Computed values

Ag5Br5Cl2 in P-1, no. 2 / r2SCAN+rVV10 / formation energy per atom: -0.44 eV atom⁻¹
Y4RuPd in C2/c / r²SCAN / formation energy per atom: -0.47 eV atom⁻¹